First-principles data

Task: estimate the RPBE//rev-vdW-DF2 result for CH3CC* → CH2CC* + H* on Al/Co-terminated CoAl(110).
Answer: forward barrier Ea,fwd, referenced to the adsorbed reactant 1.15 eV

Q: What does r2SCAN+rVV10 give for the etch reaction CoCl2(s) + HI(g) → CoClI(g) + HCl(g) of CoCl2 (bulk) (R-3m)?
A: The overall reaction energy, normalised to the number of atoms removed is 2.12 eV.

Q: What does optB88-vdW//rev-vdW-DF2 give for the reaction Ni(tmeda)(C2H5)Cl* + H* → Ni(tmeda)Cl* + C2H6* on Al/Ni-terminated NiAl(110) (tmeda: tetramethylethylenediamine) (remark: the same calculation in rev-vdW-DF2 missed its lab check; further bonds break past the saddle)?
A: The barrier height from the separately adsorbed reactants is 0.80 eV.

Task: estimate the B2GP-PLYP-D3(BJ)//ωB97X-D3(BJ) result for the gas-phase dissociation SnH2(NMe3) → SnH2 + NMe3 (remark: not checked against measurements).
Answer: bond dissociation energy at 0 K 1.11 eV

Task: estimate the PBEsol (partly with r2SCAN force constants) + T-matrix and Boltzmann transport result for Cr on In's site in ZnInGaO4 (R3m) (ordered model, neutral, 3 unpaired electrons, 1e20 defects/cm³, averaged over directions) (remark: the same calculation in r2SCAN missed its lab check; leaves out scattering by the defect's spin or reorientation; the real, disordered material conducts heat much less well; probably a little high, from the phonon mesh).
Answer: lattice thermal conductivity reduction at 300 K 6.2 % and thermal resistivity increment ΔW (300 K) 2.9 m K/kW

Task: estimate the a collision-limit estimate on ωB97M(2)//PBE0-D3(BJ) with Lindemann falloff result for the gas-phase reaction AlH3 → AlH2 + H (remark: not checked against measurements).
Answer: log₁₀ kub (s⁻¹), upper bound at T = 300 °C and p(N2) = 100 Pa -20.5

Q: What does B2GP-PLYP-D3(BJ)//ωB97X-D3(BJ) give for the reaction NiI(NH2)(g) + e⁻ → NiI(g) + NH2⁺(g) + 2e⁻ (remark: not checked against measurements)?
A: The thermodynamic threshold energy at 0 K is 13.41 eV.

Q: What does r2SCAN+rVV10 give for (Sc, Ta) co-doped monoclinic HfO2 (P21/c) with 12.5% Sc and 12.5% Ta on the cation sites (zero pressure, one Hf24Sc4Ta4O64 SQS) (remark: not checked against measurements)?
A: The bulk modulus K (VRH) is 186 GPa and the arithmetic mean of the Voigt and Reuss shear moduli is 102 GPa.

Task: estimate the r²SCAN result for an O atom (bonded to 4 In; 2.89 Å from the defect) at an O vacancy (charge 0; the missing O was bonded to 4 In; nearest metals In at 1.6 Å, In at 1.8 Å, In at 2.4 Å, In at 2.5 Å and In at 3.7 Å) in amorphous In2O3 (remark: not checked against measurements; a learned potential made the glass; with the core hole its sign may differ).
Answer: initial-state O 1s core-level shift (CLS) from the mean O binding energy in the defect-free film 0.02 eV and initial-state contribution to the O 1s binding energy shift, referenced to the same atom with no defect present 0.08 eV

Q: What does r2SCAN+rVV10 give for the 8-formula-unit perovskite SrTiO3 cell containing 1 La and 1 Na in place of Sr atoms (most stable configuration found, fully relaxed cell, C2 symmetry) (remark: not checked against measurements)?
A: The average distance from Ti to its bonded neighbors is 1.950 Å, the shortest bond distance involving titanium is 1.900 Å, the effective coordination number of Ti is 6, the maximum displacement of titanium atoms from their ideal sites is 0.07 Å and the maximum displacement of oxygen atoms from their ideal sites is 0.23 Å.

Q: What does r2SCAN+rVV10 give for a zero-bias (short-circuit) capacitor with W(110) contacts on both faces of a P42/nmc ZrO2(100) layer (8 cation planes thick, clamped to the polar phase's lattice, pseudocubic indices, fourfold axis in the plane along the polar phase's long axis, bcc W strained to fit the film, abrupt single-domain model) (remark: not checked against measurements)?
A: The principal strain ε_min of the electrode constrained to the film lattice (negative if compressive) is 0.8 % and the max. principal electrode strain for lattice matching to the film (tensile > 0) is 2.6 %.

Task: estimate the RPBE//r2SCAN+rVV10 result for the reaction Hf(acac)2* + 2 F* → Hf vacancy + HfF2(acac)2(g) at a top Hf atom (originally bonded to already come out onto the surface, 6.3 Å from its site, and has 6 F) on fluorinated monoclinic HfO2(-111), with 18.3 F per nm² (in a rebuilt form of the surface, 1.31 nm² cell) (remark: not checked against measurements; the surface has many rebuilt forms, and lower ones may exist; the surface is metastable, as it has a lower form).
Answer: desorption energy (E_des) of the etch product 0.50 eV

Task: estimate the PBE0-D3(BJ)//ωB97X-D3(BJ) result for the gas-phase dissociative ionization e⁻ + TaCl2(OEt) → TaCl(OEt)⁺ + Cl + 2 e⁻ (remark: not checked against measurements; a ground state's spin is unsure).
Answer: thermodynamic threshold energy at 0 K 11.71 eV

Task: estimate the r2SCAN+rVV10 result for a surface Ni atom (bonded to 5 Si, and to 2 Si of the adsorbate; 0.3 Å above the adsorbate-free surface's top heavy atom) beside intact adsorbed Si2H6 on bare NiSi(010), in the setting Pnma, whose b is the shortest axis (coverage 0.89 per nm²) (remark: the thin slab distorts; the surface is metastable, as it has a lower form; at best metastable, as a reacted form is lower).
Answer: shortest Ni–Si bond length 2.39 Å, longest Ni–Si bond length 2.70 Å, closest Ni–Si contact distance to the adsorbate 2.30 Å and maximum Ni–Si bond distance to the adsorbate 2.33 Å

Q: What does r2SCAN-D4//ωB97X-D3(BJ) give for PtCl2(CO)2 + HCl → PtHCl3(CO)2 (gas phase, oxidative addition) (remark: the same calculation in ωB97M-V missed its lab check on transition metals' reaction enthalpies)?
A: The enthalpy of reaction at 298 K is 115.2 kJ mol⁻¹.

Task: estimate the r2SCAN+rVV10 result for the reaction O-H* + (O)2InMe* → (O)3In* + CH4 (later ligand exchange; following O-H* + InMe3 → O-InMe2* + CH4 and then O-H* + O-InMe2* → (O)2InMe* + CH4; the grafted In is bonded to two O of the surface) on OH-covered a-SiO2 with 4.1 OH nm⁻² (1.45 nm² supercell) (remark: one patch of a glass that a learned potential made).
Answer: transition-state interatomic distance of the H–C bond made in the reaction 1.39 Å, transition-state interatomic distance of the In–O bond made in the reaction 2.19 Å, TS bond length of the O–H bond that is cleaved 1.29 Å, TS bond length of the In–C bond that is cleaved 2.31 Å and lower bound on the size of the imaginary frequency along the reaction coordinate at the TS 1412 cm⁻¹